Computed values

CaCd2 (space group P6_3/mmc) by anisotropic Eliashberg theory in PBEsol => superconducting temperature by anisotropic Eliashberg theory 0.0 K
cubic Laves phase NaAu2 by anisotropic Eliashberg theory in PBEsol => superconducting temperature by anisotropic Eliashberg theory 0.0 K
ThSb2 (space group P4/nmm) by anisotropic Eliashberg theory in PBEsol => superconducting temperature by anisotropic Eliashberg theory 0.0 K
Hf2Zr3S3 (space group P-6m2) by anisotropic Eliashberg theory in PBEsol => superconducting temperature by anisotropic Eliashberg theory 0.6 K